Within r2SCAN+D3(BJ), BiGaSe2Te (R3m, #160) is found to have a cell volume per atom of 27 Å^3/atom.
Within DFT (PBEsol), CdPbSTe (P3m1, #156) is found to have a formation enthalpy of -0.3 eV/atom.